Simulation summary

Calculations on SiMe3(NMe2) adsorbed on bare AlN(10-10) (coverage 1.08 per nm², intact) with r²SCAN+rVV10 (remark: not checked against measurements; at best metastable, as a reacted form is lower in r2SCAN+rVV10) yield an Ead (negative values indicate attraction to the surface) of -1.91 eV. With r²SCAN-D4/SMD//B3LYP-D4 with no outer waters, we obtain for the aqueous conversion of [Hg(C3H3O4)(OH)(H2O)2] (distorted seesaw, singlet, ligand bound by 1 carboxyl O, protonated at carboxyl O) to [Hg(C3H3O4)(OH)] (linear, singlet, ligand bound by 1 carboxyl O, protonated at carboxyl O) (balanced by liquid water; ligand, in any protonation state: malonate) (remark: not checked against measurements) a standard Gibbs free energy change at 25 °C of -10.2 kJ mol⁻¹. Calculations on gaseous SeCl3 (name: selenium trichloride) with ωB97M-V//ωB97X-D3(BJ) (remark: not checked against measurements) yield a vertical ionization potential of 9.53 eV, an adiabatic ionization energy (AIE) of 8.02 eV, a vertical electron affinity (VEA) of 3.03 eV and a vertical detachment energy of the anion of 4.35 eV. With r²SCAN+rVV10, we obtain for an isolated slab with 3 metal-atom layers built from bulk antipolar Pbca HfO₂ in the (210) orientation (indexed on a 10.0 × 5.2 × 5.0 Å cell, bare) (remark: not checked against measurements; it may have no barrier to the lower form; only metastable) a γ_surf (mean of both faces) of 2.27 J m⁻², an energy above the bulk monoclinic (P21/c) polymorph of 1740.2 meV per cation, an E_rel with respect to the lowest minimum located for this film of 222 meV per cation and an absolute value of the vacuum-level discontinuity across the film of 0.03 eV. With HSE06 on r²SCAN geometries, we obtain for a Ga atom (bonded to 5 O; to 4 O without the defect; 3.81 Å from the defect) at an O vacancy holding two H (charge 0; as two H on metals; the missing O was bonded to 2 In and 1 Ga; nearest metals Ga at 1.8 Å, In at 2.1 Å, Zn at 3.0 Å, In at 3.2 Å and Zn at 3.4 Å) in amorphous InGaZnO_x (In/Ga/Zn molar ratio 5/1/6) (remark: such values missed their lab check; a learned potential made the glass; includes a lasting rearrangement of the glass; the sign means little, as η is near 1) a ⁷¹Ga quadrupole coupling C_Q (eQV_zz/h) of -7.1 MHz. Calculations on the reaction H2 → H* + H* (dissociative adsorption) on Cu(111) clean surface (0.88 nm² cell) with transition-state theory on rev-vdW-DF2//r²SCAN+rVV10 (remark: r2SCAN+rVV10 missed its lab check on barriers) yield a log10 r (r in s⁻¹ per free site), from the gas phase at 1 Torr and 100 °C of -2.3, a log10 r (r in s⁻¹ per free site), from the gas phase at 1 Torr and 200 °C of -0.9, a log10 r (r in s⁻¹ per free site), from the gas phase at 1 Torr and 300 °C of 0.0 and a log10 r (r in s⁻¹ per free site), from the gas phase at 1 Torr and 400 °C of 0.7. Calculations on S on O's site next to interstitial H in alpha-quartz SiO2 (P3221) (charge -1) with r²SCAN yield a Bader charge of one Si atom 4.5 Å from the defect center of 3.23 e and a Bader charge of one O atom 4.7 Å from the defect center of -1.62 e. Calculations on the V_Co–Cl complex in AlCo (Pm3̄m, No. 221) with PBEsol on rescaled r²SCAN geometries (remark: not checked against measurements; run without spin, though r2SCAN would give the crystal moments; the small cell strains the interstitial, raising its energy) yield a base-10 logarithm of the number of vacancies per host atom needed to bind half of the chlorine atoms at 100 °C of -51.8, a base-10 logarithm of the number of vacancies per host atom needed to bind half of the chlorine atoms at 400 °C of -29.2 and a base-10 logarithm of the number of vacancies per host atom needed to bind half of the chlorine atoms at 800 °C of -18.7.